DFT results

With HSE06 on r²SCAN geometries, we obtain for a Zn atom (bonded to 5 O; 2.66 Å from the defect) at interstitial H (charge +1; as a hydroxyl; nearest metals Zn at 2.3 Å, Ga at 2.5 Å, Ga at 2.6 Å, Zn at 2.7 Å and Ga at 3.1 Å) in amorphous In-Ga-Zn oxide (In:Ga:Zn = 1:3:6) (remark: such values missed their lab check; a learned potential made the glass) a ⁶⁷Zn NMR quadrupolar coupling parameter C_Q of 12.0 MHz.
With r²SCAN with semicore states, we obtain for a Zn atom (bonded to 4 O at 1.96 to 2.09 Å) in amorphous Ga-Zn oxide (Ga:Zn = 1:5) (defect-free, quenched sample 7) (remark: such values missed their lab check; a learned potential made the glass) a ⁶⁷Zn NMR quadrupolar coupling parameter C_Q of 19.5 MHz.
With LAK on r²SCAN geometries, we obtain for a Zn atom (bonded to 4 O at 1.94 to 2.08 Å) in amorphous In-Ga-Zn oxide (In:Ga:Zn = 1:1:2) (defect-free, quenched sample 7) (remark: such values missed their lab check; a learned potential made the glass) a ⁶⁷Zn NMR quadrupolar coupling parameter C_Q of 34.7 MHz.
With LAK on r²SCAN geometries, we obtain for a Zn atom (bonded to 4 O at 1.95 to 2.18 Å) in amorphous gallium-zinc oxide (1:2 Ga:Zn) (pristine, quenched model 4) (remark: such values missed their lab check; a learned potential made the glass) a ⁶⁷Zn NMR quadrupolar coupling parameter C_Q of 20.2 MHz.
With HSE06 on r²SCAN geometries, we obtain for a Zn atom (bonded to 4 O; 2.50 Å from the defect) at interstitial H (charge +1; as a hydroxyl; nearest metals Zn at 2.3 Å, Zn at 2.5 Å, In at 2.7 Å, In at 2.7 Å and In at 2.7 Å) in amorphous indium-zinc oxide (1:2 In:Zn) (remark: such values missed their lab check; a learned potential made the glass) a ⁶⁷Zn NMR quadrupolar coupling parameter C_Q of -11.1 MHz.
Calculations on a Zn atom (bonded to 4 O; 3.69 Å from the defect) at interstitial H (charge -1; as H on metal; nearest metals Zn at 1.7 Å, Zn at 1.7 Å, Zn at 2.9 Å, Zn at 3.1 Å and Zn at 3.2 Å) in amorphous In-Zn oxide (In:Zn = 1:5) with HSE06 on r²SCAN geometries (remark: such values missed their lab check; a learned potential made the glass; usually not the lowest form at this charge; the sign means little, as η is near 1) yield a ⁶⁷Zn NMR quadrupolar coupling parameter C_Q of -16.7 MHz.
With HSE06 on r²SCAN geometries, we obtain for a Zn atom (bonded to 5 O; 2.62 Å from the defect) at interstitial H (charge +1; as a hydroxyl; nearest metals Ga at 2.4 Å, Zn at 2.6 Å, Zn at 2.7 Å, In at 2.7 Å and Ga at 3.0 Å) in amorphous oxide with a metal composition of In:Ga:Zn = 2:1:3 (remark: such values missed their lab check; a learned potential made the glass; the sign means little, as η is near 1) a ⁶⁷Zn NMR quadrupolar coupling parameter C_Q of -22.2 MHz.
With r2SCAN, we obtain for a Zn atom (bonded to 4 O; 3.60 Å from the defect) at interstitial H (charge -1; as H on metal; nearest metals Zn at 1.6 Å, Zn at 1.7 Å, Zn at 2.7 Å, In at 2.9 Å and Zn at 3.2 Å) in amorphous In-Zn oxide (In:Zn = 1:3) (remark: such values missed their lab check; a learned potential made the glass; usually not the lowest form at this charge; includes a lasting rearrangement of the glass) a ⁶⁷Zn NMR quadrupolar coupling parameter C_Q of -21.8 MHz and a η (EFG) of 0.43.